Calculated properties

1. amorphous Al2O3 with 7.2 OH groups/nm², surface Al atom (bonded to 2 O, and to 2 F of the adsorbate; 0.5 Å below the adsorbate-free surface's top heavy atom) beside reacted F2 (split into 2 × F (on Al)), coverage 0.90 per nm²: r²SCAN+rVV10 (remark: one small patch, and a learned potential made the glass; the surface is metastable, as it has a lower form; other products may be lower) shortest bond length Al-O 1.72 Å, longest bond length Al-O 1.85 Å, shortest bond length Al-F (to the adsorbate) 1.66 Å, longest bond length Al-F (to the adsorbate) 1.69 Å